a-TiO2, As dopant on a Ti site (As_Ti), average over sites by HSE06 (remark: this method failed its lab check; a learned potential made the glass) => ε(+/0) − Ev 3.62 eV, Ec − ε(+/0) 0.62 eV, ε(0/−) − Ev 2.52 eV, Ec − ε(0/−) 1.72 eV, ε(+/−) − Ev 3.07 eV, Ec − ε(+/−) 1.17 eV